DFT results

Formula & Symmetry & System & Theory & Result \\
\hline
YTlGeBr₆ & - & (112̄0)-oriented film, ≈14-Å-thick layer, indices in the ordered crystal's lattice basis & HISS & theoretical Eg^dir 4.375 eV \\
LaTiNbO6 & C2 & - & HSE06 & theoretical width of the largest electronic gap close to EF 5.009 eV; theoretical energy of the lowest unoccupied state relative to the highest occupied state 5.009 eV \\